DFT results

[r²SCAN shifted to the HSE06 gap] K6HF5 (space group C2/m): photon energy at which the direct absorption coefficient reaches 1 μm⁻¹ = 5.99 eV, theoretical onset–gap separation (E_onset − E_gap) = 0.18 eV, photon energy at which the direct absorption coefficient reaches 10 μm⁻¹ = 6.06 eV, direct absorption coefficient at 589 nm = 0.00 per μm, ideal solar cell efficiency for a 0.5 μm thick absorber with direct absorption only = 0.0 %
[DFT-r2SCAN] SrNi2RhGa4 intermetallic (space group #166): ε″ (interband, 3 eV) = 7.6, ε″ (interband, 5 eV) = 8.7